According to r²SCAN, N on O's site in amorphous InGaZnO4 (at an O site originally bonded to Ga at 1.91 Å, In at 2.14 Å, In at 2.26 Å, In at 2.33 Å) (remark: a learned potential made the glass; not checked against measurements, and a related check on crystals missed; a single hole may be bound too weakly; one site in one model; the holes would rather be in the valence band) has an effective correlation energy U of 0.81 eV.